Computed values

L12 VPt<sub>3</sub>, point defect Hf<sub>Pt</sub>, site fraction 1/24 by r²SCAN => lattice constant a 3.917 Å, ⟨d⟩ from the doped site to its 12 NNs 2.793 Å, volumetric strain based on volume per atom 1.408 %
Pt<sub>2</sub>Cu(001) (#62), 4.1 Å slab by r²SCAN => mean distance to the closest neighbouring atom 2.575 Å, distance between the top and bottom atomic planes of the slab 2.626 Å, minimum nearest-neighbour distance 2.535 Å
Sn<sub>2</sub>Bi<sub>10</sub>Se<sub>9</sub>O<sub>12</sub> (#8), large pair separation by r²SCAN => closest separation of the Sn atom pair 5.180 Å
MgHf<sub>2</sub>Ni<sub>9</sub> (#12), point defect Co<sub>Ni</sub> (site 2 of 3), site fraction 1/27 by GGA-PBEsol => ΔE<sub>sub</sub> 0.31 eV
CdI2-type VBr<sub>2</sub> (#164), two-dimensional crystal, 2L by DFT-LDA (remark: not the ground state) => energy of cleavage 0.17 J/m^2
Ni2AgSn, (100) film, about 9 Å thick ({0001} on the underlying hexagonal axes), with Sb for the outermost Sn by GGA-PBEsol => density of electronic states g(E) within roughly 0.2 eV on either side of the Fermi level 0.696 states/eV per atom
AuAg<sub>7</sub> (#225), point defect Pt<sub>Ag</sub> (next to 12 Ag), site fraction 1/28 by GGA-PBEsol => density of electronic states g(E) within roughly 0.4 eV on either side of the Fermi level 0.261 states/eV per atom
Y<sub>2</sub>CF<sub>2</sub>, (11-20) surface slab, roughly 7 angstroms thick, using the ordered phase's crystallographic axes, outermost yttrium atoms replaced by bismuth by r²SCAN => IP 3.79 eV